Calculated properties

| formula | space group | case | method | remark | theoretical band-gap energy [eV] |
|---|---|---|---|---|---|
| tetragonal Pb₄MgSe₄S | I4 | - | r²SCAN | - | 1.24 |
| Mn3Fe6Si2Ge | Immm | - | HSEsol | doubtful: the cell isn't fully relaxed | 0.00 |
| cubic MnRu₂As | Fm3̄m | (110) surface, 8.4 Å film | WC | - | 0.00 |
| tetragonal Zr₄NiCu | I422 | (100) surface, 13.1 Å film | r²SCAN | - | 0.00 |
| tetragonal CaNb₂Ir₂ | I4/mmm | - | HSE | - | 0.00 |
| tetragonal Sc₂Hf₂CoIrCu₂ | P4̄m2 | - | GGA-PBEsol | - | 0.00 |
| orthorhombic Zr₅Ta₃Rh | Imm2 | - | HSE | - | 0.00 |
| triclinic HfSe₂I₂ | P1̄ | - | HSE06+D3 | - | 2.09 |